crystal  symmetry  method  result
NiBaSb2  Fmm2, #42  r2SCAN+rVV10  atomic volume 28 Å³ per atom
Ca3Cr2(SeO3)6  R-3c  r2SCAN+U  hole effective mass in the ab plane 6.0 m0; c-axis hole mass m_h,c 8.2 m0
V3FeS6  R-3, #148  r²SCAN  atomic volume 17 Å³ per atom
Sc6NiGa5  Cmmm  r²SCAN  elastic modulus c11 170 GPa; elastic modulus c12 22.0 GPa; elastic modulus c13 76.2 GPa; elastic modulus c22 169 GPa; elastic modulus c23 72.9 GPa; elastic modulus c33 115 GPa